crystal  space group  system  functional  surface formation energy [J/m^2]
GaSiTe  #166  (0001) surface plane  r2SCAN+rVV10  0.13
In2CdGeN4  #121  (1 0 3) surface plane  r2SCAN+rVV10  1.77